single Al atom adsorbed at an A-type, square-microfaceted step of Ir(111) by transition-state theory on RPBE with r²SCAN+rVV10's prefactor (remark: the same calculation in r2SCAN+rVV10 missed its lab check on barriers) -> single-path rate of adatom descent at the step via the hopping mechanism at 25 °C 5.2e+09 s⁻¹, single-path rate of adatom descent at the step via the hopping mechanism at 100 °C 2e+10 s⁻¹, single-path rate of adatom descent at the step via the hopping mechanism at 250 °C 9.6e+10 s⁻¹, single-path rate of adatom descent at the step via the hopping mechanism at 400 °C 2.3e+11 s⁻¹
single Mn atom adsorbed at an A-type, square-microfaceted step of Al(111) by transition-state theory on PBEsol with r²SCAN+rVV10's prefactor (remark: the same calculation in r2SCAN+rVV10 missed its lab check on barriers; the adatom is metastable, as it's lower once it enters or rearranges the surface) -> single-path rate of adatom descent at the step via the hopping mechanism at 25 °C 9700 s⁻¹, single-path rate of adatom descent at the step via the hopping mechanism at 100 °C 480000 s⁻¹, single-path rate of adatom descent at the step via the hopping mechanism at 250 °C 4.1e+07 s⁻¹, single-path rate of adatom descent at the step via the hopping mechanism at 400 °C 4.8e+08 s⁻¹
single Ti atom adsorbed at an A-type, square-microfaceted step of Rh(111) by transition-state theory on r²SCAN+rVV10 with PBEsol's prefactor (remark: this method missed its lab check on barriers; the slab's magnetism may be an artefact) -> single-path rate of adatom descent at the step via the hopping mechanism at 25 °C 1.1 s⁻¹, single-path rate of adatom descent at the step via the hopping mechanism at 100 °C 340 s⁻¹, single-path rate of adatom descent at the step via the hopping mechanism at 250 °C 230000 s⁻¹, single-path rate of adatom descent at the step via the hopping mechanism at 400 °C 8.6e+06 s⁻¹
single Ta atom adsorbed at an A-type, square-microfaceted step of Ni(111) by transition-state theory on RPBE (remark: the same calculation in r2SCAN+rVV10 missed its lab check on barriers; the adatom is metastable, as it's lower once it enters or rearranges the surface) -> single-path rate of adatom descent at the step via the hopping mechanism at 25 °C 1.3e-11 s⁻¹, single-path rate of adatom descent at the step via the hopping mechanism at 100 °C 6.2e-07 s⁻¹, single-path rate of adatom descent at the step via the hopping mechanism at 250 °C 0.13 s⁻¹, single-path rate of adatom descent at the step via the hopping mechanism at 400 °C 120 s⁻¹
single Hf adatom at a close-packed step of fcc Co(100) by transition-state theory on RPBE (remark: the same calculation in r2SCAN+rVV10 missed its lab check on barriers; the adatom is metastable, as it's lower once it enters or rearranges the surface) -> single-path rate of adatom descent at the step via the hopping mechanism at 25 °C 5.6e-08 s⁻¹, single-path rate of adatom descent at the step via the hopping mechanism at 100 °C 0.00045 s⁻¹, single-path rate of adatom descent at the step via the hopping mechanism at 250 °C 13 s⁻¹, single-path rate of adatom descent at the step via the hopping mechanism at 400 °C 3700 s⁻¹
single Mg adatom at a close-packed step of V(110) by transition-state theory on PBEsol (remark: the same calculation in r2SCAN+rVV10 missed its lab check on barriers; the search for paths was incomplete; a saddle lies slightly off the traced path) -> single-path rate of adatom descent at the step via the hopping mechanism at 25 °C 120 s⁻¹, single-path rate of adatom descent at the step via the hopping mechanism at 100 °C 14000 s⁻¹, single-path rate of adatom descent at the step via the hopping mechanism at 250 °C 3.4e+06 s⁻¹, single-path rate of adatom descent at the step via the hopping mechanism at 400 °C 7e+07 s⁻¹
single Hf atom adsorbed at an A-type, square-microfaceted step of Ag(111) by transition-state theory on RPBE with r²SCAN+rVV10's prefactor (remark: the same calculation in r2SCAN+rVV10 missed its lab check on barriers; the adatom is metastable, as it's lower once it enters or rearranges the surface) -> single-path rate of adatom descent at the step via the hopping mechanism at 25 °C 0.077 s⁻¹, single-path rate of adatom descent at the step via the hopping mechanism at 100 °C 38 s⁻¹, single-path rate of adatom descent at the step via the hopping mechanism at 250 °C 45000 s⁻¹, single-path rate of adatom descent at the step via the hopping mechanism at 400 °C 2.2e+06 s⁻¹
single Cu atom adsorbed at an A-type, square-microfaceted step of Os(0001) by transition-state theory on RPBE with r²SCAN+rVV10's prefactor (remark: the same calculation in r2SCAN+rVV10 missed its lab check on barriers) -> single-path rate of adatom descent at the step via the hopping mechanism at 25 °C 1.7e+09 s⁻¹, single-path rate of adatom descent at the step via the hopping mechanism at 100 °C 7.3e+09 s⁻¹, single-path rate of adatom descent at the step via the hopping mechanism at 250 °C 3.8e+10 s⁻¹, single-path rate of adatom descent at the step via the hopping mechanism at 400 °C 9.5e+10 s⁻¹
adsorbed Zr monomer at a type-B step (triangular microfacet) on Cu(111) by transition-state theory on PBEsol with r²SCAN+rVV10's prefactor (remark: the same calculation in r2SCAN+rVV10 missed its lab check on barriers; the adatom is metastable, as it's lower once it enters or rearranges the surface) -> single-path rate of adatom descent at the step via the hopping mechanism at 25 °C 5.2e-08 s⁻¹, single-path rate of adatom descent at the step via the hopping mechanism at 100 °C 0.00043 s⁻¹, single-path rate of adatom descent at the step via the hopping mechanism at 250 °C 12 s⁻¹, single-path rate of adatom descent at the step via the hopping mechanism at 400 °C 3600 s⁻¹
single Pd atom adsorbed at an A-type, square-microfaceted step of Ru(0001) by transition-state theory on PBEsol (remark: the same calculation in r2SCAN+rVV10 missed its lab check on barriers) -> single-path rate of adatom descent at the step via the hopping mechanism at 25 °C 1.8 s⁻¹, single-path rate of adatom descent at the step via the hopping mechanism at 100 °C 480 s⁻¹, single-path rate of adatom descent at the step via the hopping mechanism at 250 °C 280000 s⁻¹, single-path rate of adatom descent at the step via the hopping mechanism at 400 °C 9.4e+06 s⁻¹
a single Ru adatom at a B step (with a triangular microfacet) of Au(111) by transition-state theory on RPBE with r²SCAN+rVV10's prefactor (remark: the same calculation in r2SCAN+rVV10 missed its lab check on barriers; a lower site may have been missed; the adatom is metastable, as it's lower once it enters or rearranges the surface) -> single-path rate of adatom descent at the step via the hopping mechanism at 25 °C 1.2e+07 s⁻¹, single-path rate of adatom descent at the step via the hopping mechanism at 100 °C 1.4e+08 s⁻¹, single-path rate of adatom descent at the step via the hopping mechanism at 250 °C 2.3e+09 s⁻¹, single-path rate of adatom descent at the step via the hopping mechanism at 400 °C 1.1e+10 s⁻¹
single Mn adatom at a close-packed step of Pt(100) by transition-state theory on r²SCAN+rVV10 (remark: this method missed its lab check on barriers) -> single-path rate of adatom descent at the step via the hopping mechanism at 25 °C 9.3e-05 s⁻¹, single-path rate of adatom descent at the step via the hopping mechanism at 100 °C 0.20 s⁻¹, single-path rate of adatom descent at the step via the hopping mechanism at 250 °C 1300 s⁻¹, single-path rate of adatom descent at the step via the hopping mechanism at 400 °C 170000 s⁻¹